[ωB97X-D3(BJ)] the product complex of the gas-phase ligand exchange TaH2(CH3)Cl2 + BH3 → TaH3Cl2 + BH2CH3, singlet: tantalum–carbon distance for the bond that the reaction cleaves = 3.77 Å, Ta–C Mayer BO (bond cleaved in the reaction) = 0.00, boron–hydrogen distance for the bond that the reaction cleaves = 1.28 Å, B–H Mayer BO (bond cleaved in the reaction) = 0.58, distance between the Ta and H atoms that become bonded in the reaction = 1.95 Å, Ta-H Mayer bond order (bond formed by the reaction) = 0.37
[r2SCAN molecular dynamics] pristine Mo(110) after an uptake of 1.2 S atoms nm⁻², recoil ejection of MoS from the surface, single trajectory, E_recoil = 10.77 eV, whole-group kick of MoS (shared ligands counted) outward along the surface normal, 10 Mo-Mo + 3 S-Mo anchoring bonds, Mo depth 1.66 Å below the highest atom, 0.84 nm² cell at 0 K: potential energy change at 14.31 fs = 1.76 eV, potential energy change at 28.76 fs = 3.67 eV, potential energy change at 47.12 fs = 5.10 eV, potential energy change at 69.28 fs = 6.64 eV, potential energy change at 101.69 fs = 8.18 eV, potential energy change at 169.54 fs = 7.83 eV
[r2SCAN-D4//ωB97X-D3(BJ)] gas-phase dissociative electron attachment e⁻ + Y(iPr)Cl2 → Y(iPr)Cl + Cl⁻ (remark: not checked against measurements): thermochemical onset at 0 K = 1.80 eV
[hybrid DFT (HSE06)] tetragonal ordered In0.5Al0.5P in P-4m2, point defect Sn_In: shortest Sn–P separation, defect charge 0 = 2.56 Å, distance of the Sn atom from the lattice site, charge 0 = 0.01 Å, shortest Sn–P separation, defect charge -1 = 2.55 Å, distance of the Sn atom from the lattice site, charge -1 = 0.94 Å
[HSE06 ΔSCF on r2SCAN+rVV10 geometries] α-cristobalite SiO2(101) surface with 4.9 OCH3 groups per nm², C atom (in C2H6Al; bonded to 3 H and Al; one of 2 alike) of reacted AlMe3 (split into C2H6Al (on O) and C2H6 (with CH3 from the slab, with no bond to the surface)), coverage 0.61 × 10¹⁴ cm⁻² (remark: not checked against measurements; other products may be lower): C 1s XPS chemical shift vs. gas-phase Al(CH3)3 (its C bonded to 3 H and Al) = -1.84 eV
[r2SCAN+rVV10] hydroxylated m-ZrO2(-111) at a bridging OH coverage of 4.5 nm⁻², Cl atom (in ClP; bonded to P; accepting an H bond from O) of reacted PCl3 (split into ClP (on O) and 2 × Cl (on Zr)), coverage 0.75 × 10¹⁴ cm⁻² (remark: other products may be lower): d(Cl–P) = 2.21 Å, H···A hydrogen-bond length (accepted from O) = 2.01 Å, Δz above the uppermost heavy atom of the adsorbate-free surface = 1.6 Å
[r2SCAN+rVV10] cluster of 5 Fe atoms on the bare GaAs(110) surface, most stable configuration found, no reaction with the surface (remark: this method missed its lab check; a larger cell may hold a lower, longer shape; rests on an intact structure that is metastable against reacting with the surface; the heaped form may be barely stable, or a saddle): cluster binding energy per atom vs. separated adatoms on the surface (positive = bound) = 0.51 eV, per-atom energy with the bulk metal as zero = 1.57 eV, per-atom atomization energy of the supported cluster, to free atoms and the bare surface = 3.31 eV, dissociation energy into adsorbed 3-atom and 2-atom clusters = 0.95 eV
[hybrid DFT (HSE06)] m-hafnium(IV) oxide, Ta_Hf-Zr_Hf pair, charge -1, spin 1, about C1 symmetry, nucleus: Hf with 7 O at 2.06 to 2.24 Å, 4.04 Å from the atom with the most spin (remark: hardly checked against measurements for such a metal; the isotropic part lacks core polarization): isotropic component of the ¹⁷⁷Hf hyperfine tensor = 4.34 MHz, ¹⁷⁷Hf dipolar HFC A_dip (A∥ = A_iso + 2A_dip) = 0.35 MHz
[r2SCAN ΔSCF on r2SCAN+rVV10 geometries] clean (101) face of TiO2 in the anatase structure, C atom (in C8H24N4Ta; bonded to 3 H and N; C-N 1.47 Å; one of 6 alike) of the adsorbed product of the step Ta(NMe2)5 → Ta(NMe2)4* + NMe2*, coverage 0.86 × 10¹⁴ cm⁻² (remark: not checked against measurements; the product may have lower forms): ΔBE(C 1s) referenced to C with 3 H neighbors and one N neighbor in gaseous Ta(NMe2)5 = 0.08 eV, initial-state part of the C 1s shift (relative to C bonded to 3 H and N in gaseous Ta(NMe2)5) = 1.32 eV, final-state (screening) part of the C 1s shift (relative to C bonded to 3 H and N in gaseous Ta(NMe2)5) = -1.24 eV
[a mean-field microkinetic model on RPBE//rev-vdW-DF2 (worse than guessing on published processes)] thermal ALD cycle [RhCl(PF3)2]2/purge/SiH4/purge for Rh growth on Rh(100), doses: 10 Pa for 2 s then 100 Pa for 10 s, with 5 s purges (remark: this model missed its lab check; some by-products' volatility is assumed; unlimited, CVD-like growth from an endless supply of gas; growth counts as unlimited only by its amount, and may be saturated): net Rh deposition per ALD cycle at 300 °C = 35 atoms/nm²
[PW6B95-D3(BJ)//ωB97X-D3(BJ)] product complex for the gas-phase ligand-exchange reaction NbH3F2 + SiH4 → NbH4F + SiH3F, calculated as a singlet (remark: not checked against measurements): H(298 K) − ΣH(free reactants, 298 K) = -2.4 kJ mol⁻¹
[LC-ωPBE-D3(BJ)/SMD//B3LYP-D4] B–O bond breaking by HF2⁻(aq) in the B(OH)2-OSi(OH)3 cluster model of borosilicate glass, with 6 extra explicit water molecules and 1 M etchant, via an associative route (remark: this method missed its lab check): Gibbs free energy barrier at 25 °C (largest rise from the reactants or any preceding minimum) = 35.4 kJ mol⁻¹, log10 of the pseudo-first-order Eyring rate constant per bond in s⁻¹ at 25 °C and 1 mol/L etchant = 6.6
[r2SCAN ΔSCF on HSE06+D3(BJ) geometries] single-layer WSe2 with an amorphous HfO2 overlayer, W atom (bonded to 5 Se at 2.47 to 2.55 Å; 2.6 Å from the defect's centre; 3.0 Å into the monolayer WSe2 from the other interface) at a Se vacancy (charge -2; 1.6 Å into the monolayer WSe2 from the interface) in a stack (remark: atoms' shifts narrowly missed their lab check; one small model of the interface): chemical shift of the W 4f line relative to its mean in defect-free monolayer WSe2 = -1.24 eV
[RPBE] Nb transport along the coincidence interface of Ru(0001) with TiN(111), Ti-terminated, 16:13 surface unit cells, twist angle 13.9°, in-plane strain in TiN of 0.3% and 0.3% (remark: the same calculation in r2SCAN missed its lab check; an idealized interface): energy of substitutional Nb above the most favourable Nb configuration there = 0.00 eV, ΔE(Nb_Ru–V_Ru) vs. the lowest-energy Nb configuration there = 1.50 eV
[r2SCAN+rVV10//rev-vdW-DF2] reaction Ti(N(CH3)2)3(Cp)* → Ti(cyclo[CCHCHCHCH])(N(CH3)2)3* + H* on Si-terminated C54-TiSi2(111) precovered with 8.8 Si per nm², supercell area of 1.82 nm² (remark: the same calculation in rev-vdW-DF2 missed its lab check on clean surfaces' barriers; the search may have missed a lower arrangement of the layer; the barrier may be too low, as DFT didn't follow the whole path; the clean surface was searched harder than the layer): E_TS(covered) − E_TS(clean), both relative to the gas phase = -0.19 eV
[DFT (r2SCAN)] zinc-blende gallium monophosphide in F-43m, O_P-O_P pair, charge -2, C1 symmetry, local vibrational mode: the 4th highest of 5 (remark: the cell may be too small; may lie within the host's longitudinal optical band): fractional contribution to the mode's kinetic energy from the defect oxygen atom whose nearest gallium neighbour is closer = 0.22, mode kinetic energy fraction on the top contributor of 3 nearby P atoms = 0.20, fractional contribution to the mode's kinetic energy from the defect oxygen atom whose nearest gallium neighbour is further away = 0.15, fractional contribution of a nearby phosphorus atom to the kinetic energy of the mode (2nd highest of 3 such contributions) = 0.08, normalised kinetic energy distribution (KED) weight of the P atom contributing 3rd most to the mode out of 3 nearby = 0.06, fractional contribution to the mode kinetic energy from a Ga neighbour 2.02 Å away from the O of the defect = 0.03